With r²SCAN, we obtain for the Mg-Co-Ni compound MgCoNi (Imma, #74) an elastic shear modulus of 62 GPa and an E of 161 GPa. Calculations on Fe4 H4 Li12 O32 P7 Sb1 (P1, #1) with r2SCAN+U yield an elastic shear modulus of 37 GPa and an E of 95 GPa. Calculations on Sb1 Te2 (P21/m, #11) with r2SCAN+D4 yield an elastic shear modulus of 16 GPa and an E of 38 GPa. Calculations on F1 Pr1 S1 (P4/nmm, #129) with r2SCAN+rVV10 yield an elastic shear modulus of 55 GPa and an E of 141 GPa. With r²SCAN, we obtain for the yttrium bismuth oxide Y2BiO2 (I4/mmm, #139) an elastic shear modulus of 36 GPa and an E of 93 GPa. Calculations on the magnesium nickel oxide Mg7NiO8 (P4/mmm, #123) with r2SCAN+U yield an elastic shear modulus of 132 GPa and an E of 315 GPa. Calculations on the lanthanum magnesium aluminum sulfide La3MgAlS7 (P63, #173) with r²SCAN yield an elastic shear modulus of 31 GPa and an E of 79 GPa. Calculations on the scandium vanadium tungsten oxide Sc8V7WO32 (P1, #1) with r²SCAN yield an elastic shear modulus of 46 GPa and an E of 125 GPa. With r²SCAN, we obtain for the calcium tantalum oxide Ca5Ta4O15 (P-3c1, #165) an elastic shear modulus of 73 GPa and an E of 190 GPa. With r2SCAN+rVV10, we obtain for the potassium praseodymium telluride KPr2Te3 (P-3m1, #164) an elastic shear modulus of 22 GPa and an E of 54 GPa. Calculations on O6 Sr1 Te1 Zr1 (P312, #149) with r2SCAN+rVV10 yield an elastic shear modulus of 45 GPa and an E of 118 GPa. Calculations on Sb3 Te2 (P-3m1, #164) with PBEsol yield an elastic shear modulus of 28 GPa and an E of 68 GPa. With r²SCAN, we obtain for hexagonal Gd2O2S (P-3m1) an elastic shear modulus of 66 GPa and an E of 167 GPa. With r²SCAN, we obtain for dysprosium cobaltite (Pnma, #62) an elastic shear modulus of 109 GPa and an E of 281 GPa. With r²SCAN, we obtain for the Li-Fe-Pd compound Li2FePd3 (P4/mmm, #123) an elastic shear modulus of 40 GPa and an E of 107 GPa. Calculations on the actinium iridium chloride Ac4Ir2Cl (R-3m, #166) with r2SCAN+D4 yield an elastic shear modulus of 16 GPa and an E of 43 GPa. With r2SCAN+rVV10, we obtain for the silver mercury selenide AgHgSe (C2/m, #12) an elastic shear modulus of 10 GPa and an E of 26 GPa. With r2SCAN+rVV10, we obtain for Cu16 Hg7 Ir1 S8 Si8 Te24 (Cm, #8) an elastic shear modulus of 24 GPa and an E of 64 GPa. With r²SCAN, we obtain for the palladium indium antimonide PdInSb (F-43m, #216) an elastic shear modulus of 24 GPa and an E of 65 GPa. Calculations on the iron scandium vanadium oxide FeSc8V7O32 (P1, #1) with r²SCAN yield an elastic shear modulus of 50 GPa and an E of 136 GPa. With r²SCAN, we obtain for Fe3GaAl2 (P63/mmc) an elastic shear modulus of 63 GPa and an E of 161 GPa. Calculations on pyrochlore lutetium titanate with r²SCAN yield an elastic shear modulus of 112 GPa and an E of 284 GPa. Calculations on the Hf-Zn-Ga-Al compound Hf3Zn2Ga10Al (C2, #5) with r2SCAN+rVV10 yield an elastic shear modulus of 60 GPa and an E of 151 GPa. Calculations on the calcium hafnium antimonide CaHfSb2 (R-3m, #166) with r²SCAN yield an elastic shear modulus of 36 GPa and an E of 90 GPa.